Calculated properties

r2SCAN+rVV10 gives InGeSe (R-3m) a 5s-projected electron count per In site in the occupied bands of 1.1, an occupied In 5s band center relative to the valence band maximum of -6.11 eV, a 5p-projected electron count per In site in the occupied bands of 1.6, a 4s-projected electron count per Ge site in the occupied bands of 1.3, an occupied Ge 4s band center relative to the valence band maximum of -8.99 eV and a 4p-projected electron count per Ge site in the occupied bands of 2.8. r2SCAN+rVV10 predicts that SnC2O4 (C2/c) has a 2p-projected electron count per O site in the occupied bands of 4.7 and an occupied O 2p band center relative to the valence band maximum of -4.33 eV. DFT (r2SCAN) predicts that Al8YLa3 (R3m) has a ratio of absorption cross-section to particle volume for a small sphere suspended in water at wavelengths of 400 to 700 nm of 13 μm²/μm³ and a ratio of absorption cross-section to particle volume for a small sphere suspended in water at wavelengths of 700 to 1350 nm of 3.8 μm²/μm³. hybrid DFT (HSE06) gives Co3Ni2CuS8 (R3m) a maximum absolute local magnetic moment on Ni (atomic-sphere integration) of 1.36 Bohr magnetons. r2SCAN+U predicts that Rb3CoNO3Cl4 (Pnma) has an electron effective mass along b of 39 m₀. DFT (r2SCAN) gives AgCrTeO6 (Cc) a maximum spin moment within an atomic sphere of 1.59 Bohr magnetons, an avg. spin splitting (VBM − 1 eV to VBM) of 0.034 eV and an average spin splitting in the lowest 1 eV of unoccupied states of 0.028 eV. r2SCAN+U gives TlPuAs2O8 (C2/m) a V/N of 17.6 A^3/atom. DFT (r2SCAN) predicts that ScNi4Cu2 (I4/mmm) has an ε1 at 633 nm of -6.4 and an optical dielectric constant (imaginary part, 633 nm) of 26.